DFT results

bilayer of ZrSSe (S-Zr-Se from the bottom) on ZrSSe (Se-Zr-S from the bottom) in AcB BcA stacking, sites labeled bottom to top, uppercase for anions and lowercase for cations; DFT (LDA) (remark: not checked against measurements); energy relative to AcB CaB stacking 44.47 meV per unit cell; interlayer spacing d (between the facing atomic planes) 3.301 Å